Computed values

DFT-LDA predicts that a neutral Ge vacancy in Mg2RhAl4Ge2 (C2/m) (36-atom cell, from the pure elements) (remark: doubtful: it includes the strain energy of another functional's geometry) has a formation enthalpy of 1.82 eV. PET-MAD-S 1.6 (machine-learned potential) gives the monoclinic Ca3IrSn3(110) surface (No. 12) (8.4 Å thick layer) a surface energy σ of 0.91 J m⁻². DFT (PBEsol) gives the orthorhombic WNiSi(001) surface (No. 62) (13.9 Å thick layer) an electronic density of states near the Fermi level (within about 0.2 eV) of 0.596 states/eV per atom. r2SCAN+rVV10 predicts that orthorhombic VCr3 (No. 63) has a calculated band-gap energy of 0.00 eV. DFT-LDA predicts that monoclinic hafnium disilicide (HfSi2) (No. 15) has an electronic density of states near the Fermi level (within about 0.4 eV) of 0.266 states/eV per atom. r2SCAN meta-GGA predicts that substitutional Pb on the Zn site in chalcopyrite zinc silicon arsenide (No. 122) (substitution level 1/10) has a substitution energy E_sub of 2.33 eV. HSE06 hybrid DFT predicts that a (10-10)-oriented film of Ti3In3Al2 (thickness ≈ 13 Å, indices referred to the ordered cell) has a workfunction of 3.95 eV. PBEsol+DMFT predicts that rhombohedral Na2PbMnCl6 (No. 146) has a largest local d moment surviving at long times in the paramagnet of 4.876 μB and a max. d-shell μ_inst of 4.888 μB. DFT (PBEsol) predicts that substitutional Bi on the Os site in rhombohedral ZnOsF6 (No. 148) (substitution level 1/4) has an electronic density of states near the Fermi level (within about 0.4 eV) of 0.363 states/eV per atom, a spin polarisation of the electronic states near the Fermi level of -99.78 %, a net μ_spin per cell of 7 μB and a maximum local spin moment of 1.294 μB. PBEsol+DMFT predicts that the (001) surface of CoS2Cl2 (C2/m) (13.9 Å film) has a largest local d moment surviving at long times in the paramagnet of 0.218 μB, a max. d-shell μ_inst of 1.326 μB and a mass enhancement m*/m of 1.251. r2SCAN+D3(BJ)-ATM predicts that the monoclinic In2B2PAs3(010) surface (No. 8) (7.5 Å thick layer) has a valence band maximum below the vacuum level of 4.50 eV. DFT (PBEsol) predicts that monoclinic In3NAsSb (No. 8) has a volume per atom of 24.9 Å^3/atom. BEEF-vdW predicts that substitutional Pt on the Ti site (site 2 of 2) in rhombohedral Ti3NiS6 (No. 148) (x_Pt = 8.33%) has an electronic density of states near the Fermi level (within about 0.4 eV) of 0.544 states/eV per atom. r2SCAN meta-GGA predicts that a neutral N interstitial in ZrIrPt2 (P4/mmm) (32-atom cell) has a largest host-atom relaxation distance of 0.148 Å. DFT (PBEsol) predicts that the neutral Ni vacancy (site 3 of 4) in monoclinic Y3Ni8Ag (No. 8) (36-atom supercell, referenced to the pure elements) (remark: doubtful: it relaxed to a cell whose proportions differ from the given one's by over 8%) has a formation enthalpy of 1.89 eV. LDA+U gives orthorhombic ScInCrO6 (No. 42) a calculated band-gap energy of 1.94 eV.